Simulation summary

With HSE06, we obtain for silver incorporated on the tantalum sublattice in tetragonal Ta2Si in I4/mcm, no. 140 (1 in 16) an energy of substitution of 2.48 eV.
With r²SCAN, we obtain for Pt substituting for Cu in MgHfCu4 in F-43m (1 in 16) an energy of substitution of -1.45 eV.
Calculations on Cs substituting for Rb in Rb2NiF5 in P4/mmm (1 in 8) with PBEsol (remark: doubtful) yield an energy of substitution of 0.02 eV.
Calculations on copper incorporated on the tin sublattice in NaCl-type SnSe (1 in 16) with r²SCAN (remark: doubtful: the cells may differ in a second way, such as a distortion that only some of them made, so their differences needn't come from the stated change) yield an energy of substitution of 0.46 eV.
With r2SCAN+rVV10, we obtain for vanadium incorporated on the titanium sublattice in hexagonal Zr3Ti2Sb3 in P63/mcm, no. 193 (1 in 8) an energy of substitution of 0.95 eV.
With HSE06, we obtain for W substituting for Nb (3-fold site) in LiBa5Nb4O15 in R-3m (1 in 4) (remark: doubtful: it includes the strain energy of another functional's geometry) an energy of substitution of 2.77 eV.
With PBEsol, we obtain for tantalum incorporated on the scandium sublattice in tetragonal ScNi2Al2 in P4/nmm, no. 129 (1 in 8) an energy of substitution of 1.55 eV.
With HSE06, we obtain for silicon incorporated on the gallium sublattice (site 3 of 3) in triclinic In5Ga3Sb8 in P1, no. 1 (1 in 6) (remark: doubtful: it includes the strain energy of another functional's geometry) an energy of substitution of 1.52 eV.
Calculations on chlorine incorporated on the oxygen sublattice (next to 2 Bi and 2 In) in monoclinic In2BiO5 in C2/c, no. 15 (1 in 20) with rev-vdW-DF2 (remark: doubtful: it includes the strain energy of another functional's geometry) yield an energy of substitution of 1.07 eV.
With r²SCAN, we obtain for Zn substituting for Sn in WNi9Sn2 in P4/mmm (1 in 8) an energy of substitution of -0.42 eV.
Calculations on tellurium incorporated on the bismuth sublattice (next to 3 Al and 1 Ga) in rhombohedral GaAlBi2 in R3m, no. 160 (1 in 14) with HSE06 (remark: doubtful: it includes the strain energy of another functional's geometry) yield an energy of substitution of -0.26 eV.
Calculations on aluminum incorporated on the germanium sublattice (site 2 of 2) in trigonal Y2Ge in P31m, no. 157 (1 in 9) with PBEsol yield an energy of substitution of 1.37 eV.
Calculations on iron incorporated on the cadmium sublattice in rhombohedral CdCN2 in R-3m, no. 166 (1 in 13) with GAM (remark: doubtful: it includes the strain energy of another functional's geometry) yield an energy of substitution of 1.08 eV.
Calculations on Si substituting for N (site 2 of 2) in B5N4P in Imm2 (1 in 20) with r²SCAN yield an energy of substitution of 7.78 eV.
With PBEsol, we obtain for bismuth incorporated on the tin sublattice (site 2 of 3) in tetragonal Sn2Si3 in I-4m2, no. 119 (1 in 12) an energy of substitution of 1.00 eV.
With PET-OMat-S (machine-learned potential), we obtain for germanium incorporated on the aluminum sublattice in monoclinic In2Al in C2/c, no. 15 (1 in 8) an energy of substitution of 0.02 eV.